{"formula": "2H-YCuO2", "case": "under biaxial strain of -4.5% in the (0001) plane", "xc": "LDA", "remark": "doubtful", "hole effective mass (harmonic mean over directions) [m_0]": 1.637}